an α-In2Se3-type monolayer of Al2SeTe2 (Se-Al-Te-Al-Te from the bottom), the polar form is the one with its fourfold metal below, uniform polarization reversal at fixed lattice, starting with the fourfold metal below and sixfold above, s is the path length over all atoms
functional: r2SCAN+rVV10
remark: not checked against measurements
energy relative to the start at s = 4.93 Å: 81.9 meV per 5-atom cell